Calculated properties

the reaction CNH2* → CNH* + H* on Mo(111) by harmonic transition-state theory on r²SCAN+rVV10//rev-vdW-DF2 (remark: the same calculation in rev-vdW-DF2 missed its lab check on barriers) => 200 °C forward rate constant, log10(k/s⁻¹) 5.3, 300 °C forward rate constant, log10(k/s⁻¹) 6.8, 400 °C forward rate constant, log10(k/s⁻¹) 7.8, log10 of the site-normalized backward rate constant in s⁻¹ at unit coverages, 300 °C 0.3
SiCl2OC(CH3)(CHC(CH3)(O))(a) → SiClOC(CH3)(CHC(CH3)(O))(a) + Cl(a) on NiSi2 (111) with Si termination by harmonic transition-state theory on optB88-vdW//rev-vdW-DF2 (remark: the same calculation in rev-vdW-DF2 missed its lab check on barriers) => 200 °C forward rate constant, log10(k/s⁻¹) 4.9, 300 °C forward rate constant, log10(k/s⁻¹) 6.3, 400 °C forward rate constant, log10(k/s⁻¹) 7.2, log10 of the site-normalized backward rate constant in s⁻¹ at unit coverages, 300 °C 5.8
bond-breaking step that turns adsorbed COH into adsorbed CO plus hydrogen adatom on Co/Si-terminated CoSi2(110) by harmonic transition-state theory on RPBE//rev-vdW-DF2 => 200 °C forward rate constant, log10(k/s⁻¹) 6.9, 300 °C forward rate constant, log10(k/s⁻¹) 8.0, 400 °C forward rate constant, log10(k/s⁻¹) 8.7, log10 of the site-normalized backward rate constant in s⁻¹ at unit coverages, 300 °C -5.1
the reaction CHC* → C2* + H* on N/Ti-terminated TiN(100) by harmonic transition-state theory on r²SCAN+rVV10//rev-vdW-DF2 (remark: the same calculation in rev-vdW-DF2 missed its lab check on barriers) => 200 °C forward rate constant, log10(k/s⁻¹) -8.5, 300 °C forward rate constant, log10(k/s⁻¹) -4.9, 400 °C forward rate constant, log10(k/s⁻¹) -2.4, log10 of the site-normalized backward rate constant in s⁻¹ at unit coverages, 300 °C 7.1
splitting of N2H4* into 2 NH2* on the ruthenium (0001) facet bearing an acetylacetonate (acac) adlayer of 2.5 ligands per nm², 1.59 nm² cell, acac: acetylacetonate by harmonic transition-state theory on r²SCAN+rVV10//rev-vdW-DF2 (remark: the same calculation in rev-vdW-DF2 missed its lab check on clean surfaces' barriers) => 200 °C forward rate constant, log10(k/s⁻¹) 6.2, 300 °C forward rate constant, log10(k/s⁻¹) 7.5, 400 °C forward rate constant, log10(k/s⁻¹) 8.4, log10 of the site-normalized backward rate constant in s⁻¹ at unit coverages, 300 °C -6.4
Al–Cl bond cleavage in adsorbed Al(N(CH3)2)Cl to give adsorbed Al(N(CH3)2) and Cl on Al/Co-terminated CoAl(110) by harmonic transition-state theory on rev-vdW-DF2 (remark: this method missed its lab check on barriers) => 200 °C forward rate constant, log10(k/s⁻¹) 8.2, 300 °C forward rate constant, log10(k/s⁻¹) 9.1, 400 °C forward rate constant, log10(k/s⁻¹) 9.7, log10 of the site-normalized backward rate constant in s⁻¹ at unit coverages, 300 °C 8.7
the reaction CHOH* → COH* + H* on Al-terminated θ-CuAl2(001) by harmonic transition-state theory on optB88-vdW//rev-vdW-DF2 (remark: the same calculation in rev-vdW-DF2 missed its lab check on barriers) => 200 °C forward rate constant, log10(k/s⁻¹) -3.4, 300 °C forward rate constant, log10(k/s⁻¹) -0.4, 400 °C forward rate constant, log10(k/s⁻¹) 1.8, log10 of the site-normalized backward rate constant in s⁻¹ at unit coverages, 300 °C 6.0
Langmuir–Hinshelwood step cyclo[C(CH2CH3)(O)CHCHCHCH](a) + O(a) → cyclo[C(CH2CH3)(O)CHCCHCH](a) + OH(a) over Rh(211) by harmonic transition-state theory on rev-vdW-DF2 (remark: this method missed its lab check on barriers; a lower minimum lies just before the saddle) => log10 of the site-normalized forward rate constant in s⁻¹ at unit coverages, 200 °C 4.8, log10 of the site-normalized forward rate constant in s⁻¹ at unit coverages, 300 °C 6.2, log10 of the site-normalized forward rate constant in s⁻¹ at unit coverages, 400 °C 7.2
surface decomposition of CH3N* to CH3* + N* on the Al termination of RuAl(100) by harmonic transition-state theory on rev-vdW-DF2 (remark: this method missed its lab check on barriers) => 200 °C forward rate constant, log10(k/s⁻¹) -4.4, 300 °C forward rate constant, log10(k/s⁻¹) -1.3, 400 °C forward rate constant, log10(k/s⁻¹) 1.0, log10 of the site-normalized backward rate constant in s⁻¹ at unit coverages, 300 °C -5.8
bond scission in CH2C* yielding CHC* + H* on hexagonal MoSi2(10-11) terminated by Si atoms by harmonic transition-state theory on rev-vdW-DF2 (remark: this method missed its lab check on barriers) => 200 °C forward rate constant, log10(k/s⁻¹) -0.5, 300 °C forward rate constant, log10(k/s⁻¹) 1.9, 400 °C forward rate constant, log10(k/s⁻¹) 3.5, log10 of the site-normalized backward rate constant in s⁻¹ at unit coverages, 300 °C 0.7
the reaction IrF6* → IrF5* + F* on Ir(111) precovered with 5.8 NH per nm², 1.03 nm² cell by harmonic transition-state theory on rev-vdW-DF2 (remark: this method missed its lab check on clean surfaces' barriers; the layer rearranges into a higher form than its reference, and a lower one may exist; may be too fast, as any rise to the separated fragments isn't counted) => 200 °C forward rate constant, log10(k/s⁻¹) 7.0, 300 °C forward rate constant, log10(k/s⁻¹) 7.9, 400 °C forward rate constant, log10(k/s⁻¹) 8.6, log10 γ (reaction probability per gas-phase collision with the surface, no blocking by the layer, 300 °C) 0.0
the reaction TaH* + H* → Ta* + H2* on Si-terminated TaSi2(10-12) by harmonic transition-state theory on rev-vdW-DF2 (remark: this method missed its lab check on barriers; the surface itself rearranges) => log10 of the site-normalized forward rate constant in s⁻¹ at unit coverages, 200 °C 0.9, log10 of the site-normalized forward rate constant in s⁻¹ at unit coverages, 300 °C 3.0, log10 of the site-normalized forward rate constant in s⁻¹ at unit coverages, 400 °C 4.5
elementary step CH2OH* → CH2* + OH* on RhAl(110) with mixed Al/Rh termination by harmonic transition-state theory on rev-vdW-DF2 (remark: this method missed its lab check on barriers) => 200 °C forward rate constant, log10(k/s⁻¹) 8.2, 300 °C forward rate constant, log10(k/s⁻¹) 9.1, 400 °C forward rate constant, log10(k/s⁻¹) 9.7, log10 of the site-normalized backward rate constant in s⁻¹ at unit coverages, 300 °C 4.7
acac(ads) + HCOOH(ads) → Hacac(ads) + HCOO(ads) on Cu(111), Hacac: acetylacetone (enol), acac: acetylacetonate by harmonic transition-state theory on rev-vdW-DF2 (remark: this method missed its lab check on barriers; no saddle, as the path falls straight to the products) => log10 of the site-normalized forward rate constant in s⁻¹ at unit coverages, 200 °C 13.0, log10 of the site-normalized forward rate constant in s⁻¹ at unit coverages, 300 °C 13.0, log10 of the site-normalized forward rate constant in s⁻¹ at unit coverages, 400 °C 12.7, log10 of the site-normalized backward rate constant in s⁻¹ at unit coverages, 300 °C 9.1
the reaction Mo(HF)NF3* → MoNF3* + HF* on Mo/N-terminated β-Mo2N(001) by harmonic transition-state theory on optB88-vdW//rev-vdW-DF2 (remark: the same calculation in rev-vdW-DF2 missed its lab check on barriers) => 200 °C forward rate constant, log10(k/s⁻¹) 10.5, 300 °C forward rate constant, log10(k/s⁻¹) 11.0, 400 °C forward rate constant, log10(k/s⁻¹) 11.3
the reaction Mo((CH3)3CN)(N(CH3)2)* → Mo((CH3)3CN)* + N(CH3)2* on Si-terminated Mo5Si3(110) by harmonic transition-state theory on r²SCAN+rVV10//rev-vdW-DF2 (remark: the same calculation in rev-vdW-DF2 missed its lab check on barriers; a ligand is bound by another atom than usual; the barrier may be too low, as DFT didn't follow the whole path) => 200 °C forward rate constant, log10(k/s⁻¹) 3.5, 300 °C forward rate constant, log10(k/s⁻¹) 5.3, 400 °C forward rate constant, log10(k/s⁻¹) 6.6
elementary step CH3N(CH3)CH2CN(CH3)CH3* → CH3N(CH3)CH2C* + N(CH3)2* on NiAl(110) with mixed Al/Ni termination by harmonic transition-state theory on RPBE//rev-vdW-DF2 => 200 °C forward rate constant, log10(k/s⁻¹) 9.4, 300 °C forward rate constant, log10(k/s⁻¹) 10.2, 400 °C forward rate constant, log10(k/s⁻¹) 10.7, log10 of the site-normalized backward rate constant in s⁻¹ at unit coverages, 300 °C 5.0
bond-breaking step that turns adsorbed CNH into adsorbed CN plus hydrogen adatom on Si/Ti-terminated Ti5Si3(0001) by harmonic transition-state theory on r²SCAN+rVV10//rev-vdW-DF2 (remark: the same calculation in rev-vdW-DF2 missed its lab check on barriers; run without spin, with rev-vdW-DF2's change with spin added; the program warned about an electronic state) => 200 °C forward rate constant, log10(k/s⁻¹) 4.1, 300 °C forward rate constant, log10(k/s⁻¹) 5.8, 400 °C forward rate constant, log10(k/s⁻¹) 7.0, log10 of the site-normalized backward rate constant in s⁻¹ at unit coverages, 300 °C -6.5
CH3CHCH2(ads) → CH3CCH2(ads) + H(ads) on Al-terminated γ-TiAl(110) by harmonic transition-state theory on RPBE//rev-vdW-DF2 => 200 °C forward rate constant, log10(k/s⁻¹) 1.1, 300 °C forward rate constant, log10(k/s⁻¹) 2.7, 400 °C forward rate constant, log10(k/s⁻¹) 3.9, log10 of the site-normalized backward rate constant in s⁻¹ at unit coverages, 300 °C 5.4, log10 of the reactive sticking coefficient at 300 °C -14.1
elementary step *AlH(N(CH3)3) → *Al(N(CH3)3) + *H on the Al/Sc termination of Al3Sc(111) by harmonic transition-state theory on r²SCAN+rVV10//rev-vdW-DF2 (remark: the same calculation in rev-vdW-DF2 missed its lab check on barriers) => 200 °C forward rate constant, log10(k/s⁻¹) 11.7, 300 °C forward rate constant, log10(k/s⁻¹) 11.9, 400 °C forward rate constant, log10(k/s⁻¹) 12.1, log10 of the site-normalized backward rate constant in s⁻¹ at unit coverages, 300 °C 7.7
W(CH2)(CH3)* fragmentation step giving W(CH3)* + CH2* on an W(110) slab by harmonic transition-state theory on rev-vdW-DF2 (remark: this method missed its lab check on barriers) => 200 °C forward rate constant, log10(k/s⁻¹) 8.0, 300 °C forward rate constant, log10(k/s⁻¹) 9.2, 400 °C forward rate constant, log10(k/s⁻¹) 10.0, log10 of the site-normalized backward rate constant in s⁻¹ at unit coverages, 300 °C 8.1
reaction Ti(CH3)* + H* → Ti* + CH4* on Si-terminated C54-TiSi2(111) by harmonic transition-state theory on optB88-vdW//rev-vdW-DF2 (remark: the same calculation in rev-vdW-DF2 missed its lab check on barriers; the saddle is only one stage's, and another may be higher; DFT didn't follow the whole path) => log10 of the site-normalized forward rate constant in s⁻¹ at unit coverages, 200 °C 7.5, log10 of the site-normalized forward rate constant in s⁻¹ at unit coverages, 300 °C 8.3, log10 of the site-normalized forward rate constant in s⁻¹ at unit coverages, 400 °C 8.9, log10 of the site-normalized backward rate constant in s⁻¹ at unit coverages, 300 °C 7.6
AlH(CH3)Br(ads) → AlHBr(ads) + CH3(ads) on Al3Ti(110) with Al termination by harmonic transition-state theory on rev-vdW-DF2 (remark: this method missed its lab check on barriers; the saddle is mainly another motion than the bond's breaking) => 200 °C forward rate constant, log10(k/s⁻¹) 7.2, 300 °C forward rate constant, log10(k/s⁻¹) 8.1, 400 °C forward rate constant, log10(k/s⁻¹) 8.7, log10 of the site-normalized backward rate constant in s⁻¹ at unit coverages, 300 °C 11.5, log10 of the reactive sticking coefficient at 300 °C 0.0
the reaction SiH2N(CH3)2* → N(CH3)2* + SiH2* on Si-terminated MnP-type RhSi(011) (axes b < a < c) by harmonic transition-state theory on r²SCAN+rVV10//rev-vdW-DF2 (remark: the same calculation in rev-vdW-DF2 missed its lab check on barriers) => 200 °C forward rate constant, log10(k/s⁻¹) 6.6, 300 °C forward rate constant, log10(k/s⁻¹) 7.8, 400 °C forward rate constant, log10(k/s⁻¹) 8.7, log10 of the site-normalized backward rate constant in s⁻¹ at unit coverages, 300 °C 11.3
reaction Ni(EtCp)* → Ni* + (EtCp)* on Ni(111) by harmonic transition-state theory on RPBE//rev-vdW-DF2 (remark: the saddle has no imaginary mode on a rigid slab; DFT didn't follow the whole path) => 200 °C forward rate constant, log10(k/s⁻¹) -1.8, 300 °C forward rate constant, log10(k/s⁻¹) 0.6, 400 °C forward rate constant, log10(k/s⁻¹) 2.4, log10 of the site-normalized backward rate constant in s⁻¹ at unit coverages, 300 °C 8.0
HCO* → CH* + O* on the Ni/Si-terminated NiSi(010) surface (lattice parameters b < a < c) by harmonic transition-state theory on RPBE//rev-vdW-DF2 => 200 °C forward rate constant, log10(k/s⁻¹) 3.1, 300 °C forward rate constant, log10(k/s⁻¹) 4.9, 400 °C forward rate constant, log10(k/s⁻¹) 6.1, log10 of the site-normalized backward rate constant in s⁻¹ at unit coverages, 300 °C -5.0
reaction Zr(N(CH3)2)2* → Zr(N(CH3)2)* + N(CH3)2* on Si-terminated ZrSi2(021) (axes c < a < b) by harmonic transition-state theory on RPBE//rev-vdW-DF2 => 200 °C forward rate constant, log10(k/s⁻¹) 5.5, 300 °C forward rate constant, log10(k/s⁻¹) 6.8, 400 °C forward rate constant, log10(k/s⁻¹) 7.8, log10 of the site-normalized backward rate constant in s⁻¹ at unit coverages, 300 °C 1.9